First-principles data

Crystal	System	Method	Remark	Estimated kinetic energy remaining in the outward motion of C once free of the surface, given a recoil of 13.01 eV [eV]	Estimated kinetic energy remaining in the outward motion of C once free of the surface, given a recoil of 15.77 eV [eV]
bare diamond(100), with symmetric dimers (2×1)	recoil ejection of C from the surface, kick along the outward normal to the C atom, which has 3 C-C bonds to the surface and is outermost, 1.01 nm² cell at 0 K	r2SCAN molecular dynamics	not checked against measurements	0.01	3.60